Calculated properties

* InGaBAs3 (P3m1, #156), neutral Ga self-interstitial, 24-atom supercell, elemental reference states: PET-MAD-S 1.6 (machine-learned potential) formation energy E_f 1.48 eV
* (001) cubic ScN surface, t_film = 6.7 Å: PBE E_vac − E_VBM 3.51 eV
* ZrRuSi2 (Pmc2_1, #26): PBEsol heat of formation -0.61 eV per atom
* Bi2ScAlO6 (I4/m, #87): PBEsol volume per atom 11.7 Å³/atom
* (110) cubic SrF2 surface (Fm-3m, #225), t_film = 10.2 Å: r²SCAN surface energy σ 0.65 J/m² [measured: SrF2 (fluorite, Fm-3m): surface energy 0.356 J/m² (controlled cleavage)]
* (010) Ba3P4 surface (Fdd2, #43), t_film = 9.2 Å: HSE06@PBE E_vac − E_VBM 3.09 eV
* (101) MnSn2 surface (I4/mcm, #140), t_film = 4.1 Å: LDA magnetic moment 0.89 μB per atom
* NbW2CN2 (C2, #5), neutral N self-interstitial, cell size N_atoms = 24: PBEsol maximum displacement of a host atom from its unrelaxed position 0.585 Å
* NaLiTaNbO6 (R3), neutral Li interstitial, 40-atom cell: r²SCAN+rVV10 (remark: doubtful) total magnetization of the cell 0.333 μB, maximum atom-resolved spin moment 0.038 μB
* CuRh2Se4 (Fd-3m), As substituting for Se, 3.12% As: PBEsol unit-cell edge length a 10.21 Å, mean distance between the dopant and its 4 nearest neighbours 2.395 Å, lattice volume change on a per-atom basis -0.454 %
* (11-20) AuAg surface (R-3m, #166), t_film = 7.2 Å: vdW-DF surface energy σ 0.96 J/m²
* Ge5Si (P3m1, #156), P-on-Si substitution, substitution level 1/4: PBE+D3(BJ) (remark: doubtful: it includes the strain energy of another functional's geometry) ΔE_sub 0.37 eV
* TiVO4 (Cmmm), (010) surface, 13.2 Å film: PBE average distance from each atom to its closest neighbor 1.879 Å, film thickness measured between the outermost atomic centers 12.50 Å, shortest nearest-neighbor distance 1.792 Å
* BiSbSeTe2, sheet: PBE (remark: doubtful) E_vac − E_CBM 4.53 eV
* HfSiC2 (P63mc): PBE unit-cell edge length a 3.309 Å, cell length c 11.18 Å, mass density 7.224 g/cc, average distance from each atom to its closest neighbor 1.976 Å, shortest nearest-neighbor distance 1.901 Å
* ZrGeSi4N8 (Pm, #6): revPBE volume per atom 12.3 Å³/atom